First-principles data

## hexagonal AgCaGe (space group #189), +0.5% (0001) biaxial strain
r2SCAN results
volume: 21.6 Å³/atom

## PdAu4Cu3Sn4 (space group C2/m), -2.4% uniaxial strain along [001]
r2SCAN results
volume: 18.1 Å³/atom